Computed values

[HSE06 hybrid DFT] Cr2NiB2 (space group No. 127), point defect C_B, 1 out of 16: density of states within about 0.4 eV of the Fermi level = 0.468 states/eV per atom
[r2SCAN meta-GGA] Ta2NbV3N6 (space group No. 174), neutral point defect Va_N, calculated in a cell of 36 atoms: density of states within about 0.4 eV of the Fermi level = 0.324 states/eV per atom
[r2SCAN meta-GGA] Nb3Te4 (space group No. 176), point defect Au_Nb, 1 out of 12: density of states within about 0.4 eV of the Fermi level = 0.403 states/eV per atom
[mTASK] kingstonite (Rh3S4), neutral point defect Va_Rh (site 2 of 4), calculated in a cell of 42 atoms: density of states within about 0.4 eV of the Fermi level = 0.320 states/eV per atom
[r2SCAN meta-GGA] Au, point defect Ca_Au, x_Ca = 1.85%: density of states within about 0.4 eV of the Fermi level = 0.277 states/eV per atom
[optB86b-vdW] Mg2Pd4Pt2B (space group No. 139): density of states within about 0.4 eV of the Fermi level = 0.513 states/eV per atom
[r2SCAN meta-GGA] IrCoZn6 (space group No. 25), neutral point defect Va_Zn (site 1 of 4), calculated in a cell of 32 atoms: density of states within about 0.4 eV of the Fermi level = 0.417 states/eV per atom
[DFT (PBEsol)] NbPd2 (space group No. 71), point defect Cd_Pd, 1 out of 18: density of states within about 0.4 eV of the Fermi level = 0.611 states/eV per atom
[r2SCAN meta-GGA] NbW3Si8 (space group P4/mmm), As substituting for Si (site 4 of 4), 1 in 32: density of states within about 0.4 eV of the Fermi level = 0.181 states/eV per atom
[DFT (PBEsol)] Mg5RhCu4 (space group No. 123), point defect Al_Mg (site 2 of 3), 1 out of 20: density of states within about 0.4 eV of the Fermi level = 0.324 states/eV per atom
[DFT (PBEsol)] Sc3HfPt12 (space group No. 123), neutral point defect Va_Pt (site 1 of 5), calculated in a cell of 32 atoms: density of states within about 0.4 eV of the Fermi level = 0.540 states/eV per atom
[DFT (PBEsol)] Zr6CoSn2 (space group No. 189): density of states within about 0.4 eV of the Fermi level = 1.046 states/eV per atom